Calculated properties

2H-MoS$_{2}$ (space group No. 194), complex of a Mo monovacancy and P at the S position (VMo–PS) by hybrid DFT (HSE06) (remark: P_S–v_Mo can rearrange into a lower defect) => total spin moment for q = -2 1 μ_B
orthorhombic RbAgSe$_{4}$ (space group No. 19), Rb monovacancy (VRb) by r2SCAN+rVV10 with HSE06 band edges (remark: further charges may be stable) => no. of unpaired electrons for defect charge 0 1, no. of unpaired electrons for defect charge -1 0.00
orthorhombic ZnInON (space group No. 26), (110) face, outermost layer ZnInON, subsurface ZnInON, from the bulk band edges by hybrid DFT (HSE06) => electron affinity (EA) 4.81 eV
tetragonal Ba$_{2}$VSi$_{2}$O$_{8}$ (space group No. 100), (110) face, outermost layer Ba, subsurface 2 O, from the bulk band edges by hybrid DFT (HSE06) => electron affinity (EA) 0.29 eV